Computed values

compound; system; theory; remark; result
α-cristobalite SiO2(101) with 4.9 single silanols per nm²; "surface O atom (bonded to Si, and to Mo of the adsorbate; 0.3 Å below the adsorbate-free surface's top heavy atom) beside the adsorbed product of the step O-Mo(NMe2)3* → O-MoH(NMe2)2* + MeN=CH2 (earlier: Mo(NMe2)4 binds at O-H and loses NMe2 as HNMe2), coverage 0.61 per nm²"; HSE06 ΔSCF on r²SCAN+rVV10 geometries; "its lab check passed, but had no case like this; not fully relaxed in its magnetic state; the product may have lower forms"; "core-level O 1s binding energy (from the vacuum level of the adsorbate-free surface, calibrated to one measured line) 536.84 eV; core-level O 1s binding-energy shift (relative to the substrate's own line) -1.12 eV"
hydroxylated monoclinic HfO2(-111), with 2.3 terminal OH and 2.3 bridging OH per nm²; "surface O atom (bonded to 2 H and Hf; donating an H bond to O; 0.1 Å above the adsorbate-free surface's top heavy atom) beside reacted MeSO3H (split into CH3O3S (on Hf) and H (on O)), coverage 0.76 per nm²"; r²SCAN ΔSCF on r²SCAN+rVV10 geometries; "its lab check passed, but had no case like this; other products may be lower"; "core-level O 1s binding energy (from the vacuum level of the adsorbate-free surface, calibrated to one measured line) 538.65 eV; core-level O 1s binding-energy shift (relative to the substrate's own line) 3.44 eV; initial-state part of the O 1s shift (relative to the substrate's own line) 1.60 eV; final-state (screening) part of the O 1s shift (relative to the substrate's own line) 1.84 eV"
clean α-Al₂O₃(0001) surface; "surface O atom (bonded to Al, and to Mo of the adsorbate; 0.9 Å above the adsorbate-free surface's top heavy atom) beside intact adsorbed MoOCl4, surface concentration Γ = 0.73 nm⁻²"; r²SCAN ΔSCF on r²SCAN+rVV10 geometries; "its lab check passed, but had no case like this; partly dissociated, with a bond stretched by over 18%; a bond of the surface opens; less sure, as electrons probably drifted into a level that the hole pulls down"; "core-level O 1s binding energy (from the vacuum level of the adsorbate-free surface, calibrated to one measured line) 536.86 eV; core-level O 1s binding-energy shift (relative to the substrate's own line) 1.52 eV; final-state (screening) part of the O 1s shift (relative to the substrate's own line) -1.44 eV"